DFT-LDA predicts that ZrO$_2$ (polar orthorhombic, No. 29) doped with Mg and Mo on 3.12% and 3.12% of the cation sites respectively (cell relaxed to zero stress, single Zr$_{30}$MgMoO$_{64}$ SQS, all units switched together through Pbcm, oxygen penetrating the cation planes) (remark: the same calculation in r2SCAN+rVV10 missed its lab check; real films switch at far lower fields) has an intrinsic coercive field for forward switching, from the steepest slope of the energy path of 14.2 MV/cm and an intrinsic coercive field from the maximum slope of the switching path, backward of 14.3 MV/cm.
LC-ωPBE-D3(BJ)/SMD//B3LYP-D4 predicts that Ga–O bond cleavage in GaCl$_2$(H$_2$O)-OGa(OH)$_2$(H$_2$O) (a cluster model of Ga$_2$O$_3$) by H$_3$PO$_4$ in aqueous solution (plus 3 explicit H2O, etchant conc. 1 M, route beginning with attachment of the incoming group to the metal) (remark: this method missed its lab check; the change with temperature is unreliable; a structure keeps a stray imaginary mode; the metal has fewer neighbors than in many solids, so may react far more easily than its film; the metal may hold too few waters; ωB97M-V's barriers on metals are below measured ones; forms with a further bridge, which can be much lower, were left out) has a base-10 logarithm of the per-bond Eyring rate in s⁻¹ at 80 °C and an etchant concentration of 1 mol L⁻¹ of 7.2 and a base-10 logarithm of the per-bond Eyring rate in s⁻¹ at 160 °C and an etchant concentration of 1 mol L⁻¹ of 7.8.
optB86b-vdW on r²SCAN geometries gives interstitial Re in Ti2N (P42/mnm) (remark: not checked against measurements; a lower, disordered structure isn't counted) an E$_{sol}$(Re) vs. bulk Re of 5.77 eV.
harmonic transition-state theory on r²SCAN+rVV10//rev-vdW-DF2 predicts that the reaction Ir(EtCp)(cod)* → Ir(cyclo[CH2CH2CHCHCH2CHCHCH])(EtCp)* + H* on Ir(100) (cod: 1,5-cyclooctadiene) (remark: the same calculation in rev-vdW-DF2 missed its lab check on barriers) has a log10 k$_f$(200 °C) in s⁻¹ of 9.3, a log10 k$_f$(300 °C) in s⁻¹ of 9.9, a log10 k$_f$(400 °C) in s⁻¹ of 10.4 and a log10 of the probability of reaction per surface impingement from the gas at 300 °C of 0.0.
HSE06 on r²SCAN geometries gives an O atom (bonded to 2 In and 1 Ga; 2.81 Å from the defect) at an O vacancy with one H 2.8 Å away (charge -1; as H on metal; the missing O was bonded to 3 In; the metals nearest to the vacant site are In at 1.6 Å, In at 1.8 Å, In at 2.3 Å, In at 3.2 Å and Ga at 3.6 Å) in a-In–Ga–Zn–O with cation ratio In:Ga:Zn = 3:1:1 (remark: such values missed their lab check; a learned potential made the glass; it may ionize in a larger cell; metals trap two of the electrons, and in HSE06 such forms are almost never as stable as charge +1) a ¹⁷O C_Q of 4.19 MHz.
RPBE//rev-vdW-DF2 gives the reaction of adsorbed EtCp with adsorbed O to form cyclo[C(CHCH$_3$)CHCHCHCH]* and OH* on the Rh(100) surface (remark: not checked against measurements) a ΔE$_{rxn}$ (species adsorbed separately) of -0.32 eV.
r²SCAN predicts that an O atom (bonded to 1 In, 1 Ga and 1 Zn; 3.74 Å from the defect) at an O vacancy (charge +2; the missing O was bonded to 2 Ga and 1 Zn; nearest metals Zn at 2.6 Å, Ga at 2.9 Å, Ga at 3.0 Å, Zn at 3.1 Å and Zn at 3.2 Å) in a-In–Ga–Zn–O with cation ratio In:Ga:Zn = 1:1:2 (remark: not checked against measurements; a learned potential made the glass; includes a lasting rearrangement of the glass; without the cell's charged background, about 0.2 eV higher per unit of positive charge; with the core hole its sign may differ) has an initial-state ΔBE(O 1s) vs. the O mean in the defect-free film of 0.10 eV and a change in the atom's initial-state O 1s binding energy on introducing the defect of 0.36 eV.
GGA-PBEsol predicts that the tetragonal (P42/nmc) phase of ZrO$_2$ doped with Gd on 12.5% of cation sites, with 3.12% of the O sites vacant for charge compensation (on a (111) polar-phase template at +2% epitaxial strain, in its own energetically favored orientation, one Zr$_{28}$Gd$_4$O$_{62}$ quasirandom configuration) (remark: the same calculation in r2SCAN+rVV10 missed its lab check; the polar phase is strongly distorted; a more distorted form of the stress-free polar phase is lower; the tetragonal cell is distorted, and is tetragonal only on average) has a total energy relative to the ferroelectric orthorhombic (Pca2_1) film of -44.0 meV per formula unit.